DFT results

According to MS-PBEl, the (11-20) surface of SnGe4Se2Te3 (R3m) (6.2 Å film) (remark: doubtful: it includes the strain energy of another functional's geometry) has a surface energy σ of 0.27 J/m². At the r²SCAN+D3(BJ)-ATM level, BaIrGe(001) (P2_13) (6.7-Å-thick slab) shows a surface energy σ of 0.95 J/m². At the SCAN+rVV10 level, Ni3Ge(100) (I4/mmm) (5.4-Å-thick slab) (remark: doubtful: it includes the strain energy of another functional's geometry) shows a surface energy σ of 2.36 J/m². At the HSE06 level, Ti4VGe3(101) (I4/mcm) (11.1-Å-thick slab) (remark: doubtful: it includes the strain energy of another functional's geometry) shows a surface energy σ of 2.06 J/m².